Simulation summary

When FeNi3 (Pm-3m) is measured, the saturation moment per atom is 1.2 μB (Cu3Au type, ordered, approximate). At the GGA-PBEsol level, L12 FeNi₃ (Pm-3m) shows a magnetic moment per atom of 1.16 μB per atom. At the r²SCAN+rVV10 level, a sheet of CoPtSe4 (C2/m) (2 layers) shows a density of states N(E) averaged over approximately EF ± 0.2 eV of 0.545 states/eV per atom. According to r²SCAN, Pt-site Ni (8-fold site) in Pt₂AuZn₇ (P3m1) (1 out of 6) has a substitutional energy of 1.52 eV. According to BLYP, the (100) surface of ZrPd6Au2 (C2/m) (12.6 Å film) has a density of states N(E) averaged over approximately EF ± 0.2 eV of 0.521 states/eV per atom. According to LDA, Co₂Pt₂NiAl₅ (Amm2) has a density of states N(E) averaged over approximately EF ± 0.4 eV of 0.574 states/eV per atom, a spin polarization around the Fermi energy of -0.26 % and a maximum atom-resolved spin moment of 0.049 μB. According to r²SCAN+SOC, a neutral Zr-on-Nb antisite in Zr3NbC2N2 (R-3m) (32-atom cell) has a density of states N(E) averaged over approximately EF ± 0.4 eV of 0.297 states/eV per atom. At the HISS level, a thin film exposing the (101) face of RbIF (around 8 Å in thickness, indices relative to the ordered structure's axes) shows a calculated E_gap of 3.11 eV. According to HSE, MnFe₂Ni₃ (P4/nmm) (remark: doubtful: it includes the strain energy of another functional's geometry) has a formation energy from the elements of -0.05 eV/atom. At the HSE level, a neutral Al monovacancy (next to 10 Al and 2 Ti) in TiAl₇ (Fm-3m) (32-atom supercell, Ti-rich conditions) (remark: doubtful: it includes the strain energy of another functional's geometry) shows a formation energy of 0.69 eV. According to r²SCAN+SOC, a neutral Ti monovacancy (3-fold site) in Ti₃InN₂ (P6₃/mmc) (48 atoms per supercell, pure elements as reference) (remark: doubtful: it includes the strain energy of another functional's geometry) has a formation energy of 2.48 eV. In the lab, LaScO3 (perovskite, Pnma) shows a density of 5.786 g/cm³ (from unit-cell volume). According to HSE, LaScO₃ (P-6m2) has a lattice parameter a of 5.961 Å, a unit-cell edge length c of 3.003 Å, a density of 4.166 g/cm³, an average nearest-neighbor distance of 2.217 Å and a minimum interatomic distance of 2.170 Å. At the GGA-PBEsol level, Mg₄Rh₈Al₃Si (Pm-3m) shows a bulk elastic modulus of 179 GPa.